SCAN+rVV10 run on C49 zirconium disilicide(100) slab, 7.3 Å film finished: computed band gap Eg = 0.00 eV; vs lab value: bulk ZrSi2 (Cmcm): band gap 0 eV (metallic, no gap)